Calculations on IrPt2Sc4 (R-3m, #166) with DFT-r2SCAN yield an ωp of 3.71 eV, a root-mean-square Fermi velocity of 5.29 ×10⁵ m/s, a λ × ρ0 of 19.3 ×10⁻¹⁶ Ω m², a minimum plasma frequency of 3.54 eV, a largest intraband plasma frequency of 3.79 eV and a ρλ product along the best axis of 18.3 ×10⁻¹⁶ Ω m².